At the HSE06-D3(BJ)//r2SCAN+rVV10 level, the reaction H* + Cl* → HCl(g) (recombinative desorption) at the two atoms of one dimer (Si-H and Ge-Cl) on otherwise H-covered Si(001)-2×1 (2.36 nm² cell) (remark: not checked against measurements) shows a reaction energy with products at infinite separation of 2.48 eV, a surface reaction energy excluding product desorption of 2.30 eV and an energy of desorption of the gaseous product of 0.18 eV.
According to optB88-vdW//rev-vdW-DF2, CH3N* → CH2N* + H* on Mo(110) (remark: not checked against measurements) has a surface reaction energy ΔE, each adsorbate in its own cell of -0.12 eV.
According to optB88-vdW//r2SCAN+rVV10, the reaction N-H* + Ru(acac)3 → N-Ru(acac)2* + Hacac (Ru(acac)3 = tris(acetylacetonato)ruthenium) at a full inhibitor layer of acetic acid (bound by AcOH + NH2* → C2H3O2* + NH3; 4.3 per nm²), less one molecule per cell, on non-crystalline Si3N4 with 4.3 surface NH2 and 4.3 surface NH per square nanometer (1.16 nm² supercell) (remark: not checked against measurements; its edge-sharing tetrahedra may be unusually reactive; one patch of a glass that a learned potential made; the slab has a lower form) has a reaction energy from the separated reactants to the separated products of 0.53 eV.
At the r2SCAN+rVV10//rev-vdW-DF2 level, the reaction cyclo[CH(SiCl2)CHCHCHCH]* → cyclo[CH(SiCl)CHCHCHCH]* + Cl* on Ru/Si-terminated CsCl-type RuSi(110) (remark: not checked against measurements) shows a surface reaction energy ΔE, each adsorbate in its own cell of 0.37 eV.
At the rev-vdW-DF2 level, the reaction Ru(CH3CH(CH2)CH3)F4* + H* → RuF4* + CH3CH(CH3)CH3* on Al-terminated RuAl(100) (remark: this method puts whole depositions too far uphill) shows a surface reaction energy ΔE, each adsorbate in its own cell of -0.41 eV.
According to r2SCAN+rVV10//rev-vdW-DF2, SiHF* dissociation into SiF* and H* on the Si-terminated C49-TiSi2(021) surface (a < c < b) (remark: not checked against measurements) has a surface reaction energy ΔE, each adsorbate in its own cell of -0.52 eV.
According to RPBE//rev-vdW-DF2, CH3C(CH)OH* → CH3C(C)OH* + H* on Cu(111) (remark: not checked against measurements) has a surface reaction energy ΔE, each adsorbate in its own cell of 0.31 eV.
At the rev-vdW-DF2//r2SCAN+rVV10 level, the reaction Mo(cht)(CO)3 → C10H7MoO3* + H* (by C-H scission; Mo(cht)(CO)3 = tricarbonyl(cycloheptatriene)molybdenum) on Cu2O(100) with 5.6 bridging OH per nm² (a model of copper's native oxide) (1.43 nm² cell) (remark: not checked against measurements) shows a reaction energy from the separated reactants to the adsorbed products of 0.51 eV.